transition-state theory on r2SCAN+rVV10 gives Hf(NO3)4 adsorbed on a full inhibitor layer of acetic acid (bound by AcOH → C2H3O2* + ½ H2; 7.4 per nm²) on bare W(110) surface (1.48 nm² of surface per supercell) (remark: not checked against measurements; the adsorbed precursor is ionized, so this holds only at about one per cell; with estimated vibrations) an activation energy for molecular desorption from the Arrhenius equation at 250 °C of 0.82 eV, a log10 of the pre-exponential for desorption of the adsorbed molecule without reaction, in s⁻¹, at 250 °C of 17.7, a decadic logarithm of the molecular desorption rate constant in s⁻¹ at 150 °C of 7.9, a decadic logarithm of the molecular desorption rate constant in s⁻¹ at 250 °C of 9.8 and a decadic logarithm of the molecular desorption rate constant in s⁻¹ at 350 °C of 11.0.
rev-vdW-DF2 predicts that the reaction CNH* → NH* + C* on Si-terminated tetragonal WSi2(112) (remark: this method missed its lab check; the surface itself rearranges; the barrier may be too low, as DFT didn't follow the whole path) has a forward barrier Ea,fwd, referenced to the adsorbed reactant of 0.96 eV.